First-principles data

| Crystal | Space group | Case | Theory | Remark | Result | experiment |
|---|---|---|---|---|---|---|
| ZnSnAsP | I212121 | Sb_Sn | r²SCAN with HSE06 band edges | - | unpaired electron number in the q = +1 state 0.00; unpaired electron number in the q = 0 state 1 | - |
| RuAsTe | P21/c | Br_Te | r²SCAN with HSE06 band edges | further charges may be stable | (+1/0) defect level above the top of the valence band 1.55 eV; (+1/0) defect level below the bottom of the conduction band 0.09 eV | - |
| BiCuS2 | Pnma | - | r²SCAN+rVV10 | - | calculated direct band gap 0.89 eV; calculated E_gap with SO coupling 0.55 eV | band gap = 1.65 eV, band gap = 1.65 eV (approximate value) |
| Er6CoBr10(001) | P-1 | Br termination above Br and Br | r²SCAN+rVV10 | - | shift of the outer Br atoms toward the vacuum, relative to the slab midplane -0.04 Å | - |